First-principles data

C6H18Si2Po (C2/c, no. 15) by r2SCAN+D3(BJ) -> electron effective mass m* 0.49 m0
rhombohedral Ba2BiO6Ta by DFT-LDA -> electron effective mass m* 0.48 m0
ordered Mg0.5Cd0.5CN2 (R-3m, no. 166) by GGA-PBEsol -> electron effective mass m* 0.87 m0
Li5PTe (P4/mmm) by HSE -> electron effective mass m* 0.40 m0
Bi2O6SrTi (R3, no. 146), 12 GPa by GGA-PBEsol (remark: doubtful) -> electron effective mass m* 0.83 m0
K3Tl3H4F2 (C2), on the lattice of Cs3K3H4F2 by GGA-PBEsol -> electron effective mass m* 0.61 m0
C14H12N2S4 (P-1, no. 2) by HSE06+D3(BJ) (remark: doubtful) -> electron effective mass m* 2.03 m0
strontium hexafluorogermanate (SrGeF6) (R-3m, no. 166) by SOGGA -> electron effective mass m* 0.58 m0